DFT results

compound; case; functional; remark; effective correlation energy U (charge 0) [eV]
interstitial H near the interface of SiO2 on the polar faces of 4H-SiC (model 3); 1.4 Å into the amorphous SiO2 from interface 1, the Si face, (0001), of 4H-SiC against SiO2, bonded to 1 C at charge +1, bonded to 1 C at charge -1; HSE06; "one site in one model; its rebonding leaves an atom further out short of a bond; this method missed its lab check"; 1.03